Calculated properties

r2SCAN meta-GGA predicts that NdOsB4 (Pbam) has a bulk modulus of 232 GPa.
r2SCAN meta-GGA gives CsTh6Al7Ge2Si9 (Amm2) an E_form of -0.5 eV/atom.
HSE06+D3 gives BaIn2SiS6 (P3_1) a volume of 24 Å^3/atom.
r2SCAN meta-GGA predicts that Ba7Sr16MgFe16N32 (Pm) has an E_form of -0.7 eV/atom.